r²SCAN+rVV10 with HSE06 band edges gives LaSF(001) on top of Ba2ZnO3(001) a valence offset (film less substrate) of 0.687 eV and a conduction offset (film less substrate) of -1.43 eV.
r²SCAN+rVV10 with HSE06 band edges gives P212121 BeO2H2(001) on P42/mnm SnO2(100) a valence offset (film less substrate) of 0.0598 eV and a conduction offset (film less substrate) of 4.81 eV.
r²SCAN+rVV10 with HSE06 band edges predicts that SrN2O6(111) on top of Bi2Se3(0001) has a valence offset (film less substrate) of -3.80 eV and a conduction offset (film less substrate) of 1.76 eV.
r²SCAN+rVV10 with HSE06 band edges gives CdF2(111) on top of CaF2(111) a valence offset (film less substrate) of 0.291 eV and a conduction offset (film less substrate) of -3.98 eV. Measurements on the interface of CaF2 with CdF2 find a conduction band offset of 2.9 eV (CaF2's edge is the higher, film, on Si(111), XPS).
r²SCAN+rVV10 with HSE06 band edges gives triclinic HfZrO4(001) [baddeleyite (001)] on top of Ta3I7(001) a valence offset (film less substrate) of -2.01 eV and a conduction offset (film less substrate) of 2.11 eV.
r²SCAN+rVV10 with HSE06 band edges gives Fd-3m Si(111) on P6322 BaAl2O4(0001) a valence offset (film less substrate) of 3.06 eV and a conduction offset (film less substrate) of -1.46 eV.
r²SCAN+rVV10 with HSE06 band edges gives GeSb2Te4(0001) on top of In2Ge2O7(010) a valence offset (film less substrate) of 2.78 eV and a conduction offset (film less substrate) of -0.868 eV.
r²SCAN+rVV10 with HSE06 band edges predicts that In2O3(100) on top of CaSO4(010) has a valence offset (film less substrate) of 0.282 eV and a conduction offset (film less substrate) of -5.33 eV.
r²SCAN+rVV10 with HSE06 band edges gives Cmcm BaZnOS(010) on Fm-3m NaI(100) a valence offset (film less substrate) of 0.485 eV and a conduction offset (film less substrate) of -0.605 eV.
r²SCAN+rVV10 with HSE06 band edges predicts that SrTiO3(110) on top of cubic LaAlO3(110) has a valence offset (film less substrate) of 0.0297 eV and a conduction offset (film less substrate) of -1.50 eV. Measurements on the interface of SrTiO3 with LaAlO3 find a valence band offset of 0.35 eV (SrTiO3's edge is the higher, LaAlO3 film grown by molecular beam epitaxy on SrTiO3, core-level photoemission).
r²SCAN+rVV10 with HSE06 band edges gives CaS(100) on top of LaOF(001), fit 2 a valence offset (film less substrate) of 1.59 eV and a conduction offset (film less substrate) of -1.41 eV.
r²SCAN+rVV10 with HSE06 band edges predicts that trigonal Si3N4(10-10) on top of SrTiO3(100), fit 2 has a valence offset (film less substrate) of 1.15 eV and a conduction offset (film less substrate) of 3.96 eV.
r²SCAN+rVV10 with HSE06 band edges gives SrZnO2(101) on top of Y2SiO5(10-1) a valence offset (film less substrate) of 0.875 eV and a conduction offset (film less substrate) of -1.83 eV.
r²SCAN+rVV10 with HSE06 band edges predicts that hexagonal MoS2(0001) on top of InPS4(100) has a valence offset (film less substrate) of 1.76 eV and a conduction offset (film less substrate) of -0.258 eV.
r²SCAN+rVV10 with HSE06 band edges predicts that K2O(111) on top of GaAs(110) has a valence offset (film less substrate) of 0.469 eV and a conduction offset (film less substrate) of 2.38 eV.
r²SCAN+rVV10 with HSE06 band edges predicts that PbS(110) on top of InTaO4(110) has a valence offset (film less substrate) of 3.17 eV and a conduction offset (film less substrate) of -1.74 eV.